DFT results

tetragonal FeNi14W [P4/mmm, no. 123] by r2SCAN meta-GGA => N(EF) with SOC 1.07 per eV per atom, E_coh with spin-orbit coupling 4.77 eV per atom
trigonal CHfSbZr [P-3m1, no. 164] by r2SCAN meta-GGA => N(EF) with SOC 0.46 per eV per atom
hexagonal Bi2HfZr6 [P-62m, no. 189] by r2SCAN meta-GGA => N(EF) with SOC 0.62 per eV per atom
monoclinic AuLa3ORh [P21/m, no. 11] by r2SCAN meta-GGA => N(EF) with SOC 0.56 per eV per atom
tetragonal PdPt2Ti [P4/mmm, no. 123] by r2SCAN meta-GGA => N(EF) with SOC 0.21 per eV per atom
Au2InTe3 [Cc] by r2SCAN+rVV10 => N(EF) with SOC 0.38 per eV per atom
tetragonal Nb6RuTa [I4/mmm, no. 139] by r2SCAN meta-GGA => N(EF) with SOC 0.80 per eV per atom, E_coh with spin-orbit coupling 6.59 eV per atom
tetragonal AlAuRh2 [P4/mmm, no. 123] by r2SCAN meta-GGA => N(EF) with SOC 0.69 per eV per atom
tetragonal CoCuHf2 [P4/mmm, no. 123] by r2SCAN meta-GGA => N(EF) with SOC 0.62 per eV per atom, E_coh with spin-orbit coupling 5.39 eV per atom
monoclinic BaInPt [C2/m, no. 12] by r2SCAN meta-GGA => N(EF) with SOC 0.61 per eV per atom
hexagonal Fe3SiTa2 [P63/mmc, no. 194] by r2SCAN meta-GGA => N(EF) with SOC 0.95 per eV per atom, E_coh with spin-orbit coupling 5.96 eV per atom
orthorhombic CaSnZn [Pnma, no. 62] by r2SCAN meta-GGA => N(EF) with SOC 0.18 per eV per atom